| compound | symmetry | system | functional | remark | result |
|---|---|---|---|---|---|
| MgPbSnSe3 | P3m1 | - | DFT-PBEsol | without LO-TO splitting | highest phonon wavenumber at q = 0 (without LO–TO splitting) 226 cm-1 |
| Ta2NbFe8Ga | P3m1 | neutral iron monovacancy (V_Fe) (site 4 of 4), simulation box of 36 atoms | DFT-r2SCAN | doubtful: the cells may be in different spin or electronic states, so their differences needn't come from the stated change | near-Fermi-level density of states (DOS, window half-width ≈ 0.4 eV) 0.795 states/eV per atom; spin polarization near E_F 3.25 %; total spin magnetic moment of the cell 15.49 μB; max. atomic spin moment m_s 2.528 μB |
| Sc4BBr3Cl2 | C2/m | - | r²SCAN+SOC | - | near-Fermi-level density of states (DOS, window half-width ≈ 0.2 eV) 0.419 states/eV per atom |
| ZrSn3S8 | P3m1 | substitutional lead impurity at the tin site (Pb_Sn) (site 3 of 3), 11.1% Pb-doped | HSE06+D3 | - | theoretical maximum gap around the Fermi energy 1.623 eV; theoretical gap between the highest occupied and lowest unoccupied levels 1.623 eV |
| Mg2AgGaS4 | I-42m | - | SevenNet-0 (machine-learned potential) | - | lowest zone-center optical phonon frequency (negative if imaginary) 65.82 cm-1 |
| Rb4Hg2O | C2/m | - | DFT-PBEsol | - | heat of formation -0.51 eV/atom |
| rhombohedral germanium(II) telluride | - | substitutional iron impurity at the germanium site (Fe_Ge), 12.5% Fe-doped | DFT-HSE06 | - | theoretical gap between the highest occupied and lowest unoccupied levels 0.387 eV; total spin magnetic moment of the cell 4 μB; max. atomic spin moment m_s 3.529 μB |
| BaOsF6 | R-3m | - | Hartree-Fock | - | max. atomic spin moment m_s 1.408 μB |
| ordered In0.75Ga0.25As | P-4m2 | neutral arsenic self-interstitial (As_i), relative to the pure elements, supercell of 32 atoms | r²SCAN+D4 | doubtful: it includes the strain energy of another functional's geometry | ΔE_f 2.77 eV |
| Ru4RhAl5 | P4/m | (110) surface plane, 9.4 Å slab | DFT-PBEsol | - | vacuum work function 4.28 eV |
| CaRuNiGa2 | I-4m2 | - | MACE-MPA-0 (machine-learned potential) | - | elastic stiffness coefficient c44 30.26 GPa; Poisson's ratio from the Hill-averaged bulk and shear moduli 0.328; v_L (polycrystal) 4.161 km s⁻¹; v_t (polycrystal) 2.106 km s⁻¹; Debye characteristic temperature from elastic data 267.2 K |
| In5NP2Sb2 | R3m | (11-20) surface plane, 8.4 Å slab | PET-OMat-S (machine-learned potential) | - | specific surface energy 0.21 J/m² |
| Na2GeS3 | P21/c | Ga substituting for Ge, 25% Ga | DFT-PBEsol | doubtful: the moment doesn't fit the electron count, so bands are partly filled on this k-mesh | total spin magnetic moment of the cell 0.841 μB; max. atomic spin moment m_s 0.208 μB |
| ScIrAl2 | Cmcm | - | DFT-r2SCAN | - | heat of formation -0.92 eV/atom |
| ferroelectric orthorhombic zirconium(IV) oxide | - | substitutional calcium impurity at the zirconium site (Ca_Zr), on 1 of 8 sublattice sites | mTASK | - | total spin magnetic moment of the cell 2 μB; max. atomic spin moment m_s 0.557 μB |
| ordered TaMo0.5W0.5SiC3 | Cm | - | PET-OMAD-S (machine-learned potential) | - | v_t (polycrystal) 2.755 km s⁻¹; Debye characteristic temperature from elastic data 399.9 K |
| Ca2YAg | P4mm | (110) surface plane, 5.2 Å slab | MGGAC | - | vacuum work function 2.88 eV |
| La2AgZn3Ga4 | P-4m2 | - | HSEsol | - | near-Fermi-level density of states (DOS, window half-width ≈ 0.4 eV) 0.291 states/eV per atom |
| NaTeAsO5 | P-1 | - | PBEsol+D3(BJ) | doubtful | orientationally averaged effective hole mass (harmonic average) 1.871 m0 |
| AgZn2GaS4 | I-42m | (100) surface plane, 8.2 Å slab | DFT-HSE06 | - | ⟨d_NN⟩ 2.262 Å; geometric slab thickness excluding atomic radii 8.420 Å; shortest interatomic distance 2.178 Å |
| full-Heusler Co2FeAl | - | substitutional copper impurity at the aluminum site (Cu_Al), on 1 of 8 sublattice sites | HISS | - | near-Fermi-level density of states (DOS, window half-width ≈ 0.4 eV) 0.240 states/eV per atom; spin polarization near E_F -1.52 %; total spin magnetic moment of the cell 44.41 μB; max. atomic spin moment m_s 3.243 μB |
| WAlO4 | C2/m | substitutional hafnium impurity at the tungsten site (Hf_W), on 1 of 8 sublattice sites | DFT-PBEsol | - | theoretical maximum gap around the Fermi energy 1.006 eV; theoretical gap between the highest occupied and lowest unoccupied levels 1.006 eV |
| Lu2TiO5 | Cmcm | (001) surface plane, 5.1 Å slab | HSE03 | - | theoretical direct band gap 4.122 eV |
| molybdenum hemicarbide (Mo2C) | Pnnm | (010) surface plane, 5.2 Å slab | PET-OMat-S (machine-learned potential) | - | specific surface energy 2.76 J/m² |
| ScTiNi | P-62m | - | DFT-PBEsol | - | elastic stiffness coefficient c33 173.7 GPa; elastic stiffness coefficient c44 56.96 GPa; Poisson's ratio from the Hill-averaged bulk and shear moduli 0.379; v_L (polycrystal) 5.539 km s⁻¹; v_t (polycrystal) 2.446 km s⁻¹; Debye characteristic temperature from elastic data 324.1 K |
| ordered GaP0.75Sb0.25 | Cm | - | DFT-PBEsol | - | heat of formation -0.29 eV/atom |
| La-438 (La4Ni3O8) | I4/mmm | substitutional carbon impurity at the oxygen site (C_O) (site 1 of 3), on 1 of 16 sublattice sites | PBEsol+DMFT | - | largest screened d-shell local moment in the paramagnetic phase 0.615 μB; largest unscreened (instantaneous) d-shell local moment 1.194 μB |
| Mn3Sn | P6_3/mmc | (10-10) surface plane, 13.9 Å slab | DFT-PBEsol | doubtful | vacuum work function 4.46 eV |
| L21 TiCu2Al | - | substitutional gallium impurity at the titanium site (Ga_Ti), 25% Ga-doped | r²SCAN-L | - | near-Fermi-level density of states (DOS, window half-width ≈ 0.4 eV) 0.433 states/eV per atom |
| L12 CrPt3 | Pm-3m | Pd substituting for Cr, 12.5% Pd | DFT-r2SCAN | - | near-Fermi-level density of states (DOS, window half-width ≈ 0.4 eV) 1.151 states/eV per atom; spin polarization near E_F 39.95 %; total spin magnetic moment of the cell 20.26 μB; max. atomic spin moment m_s 3.200 μB |
| Se2S | P2_1 | substitutional arsenic impurity at the selenium site (As_Se) (site 2 of 2), on 1 of 24 sublattice sites | DFT (LDA) | doubtful: it includes the strain energy of another functional's geometry | substitutional energy 0.76 eV |
| Ba2AuO2I | R-3m | (11-20) surface plane, 6.5 Å slab | BEEF-vdW | - | specific surface energy 0.45 J/m² |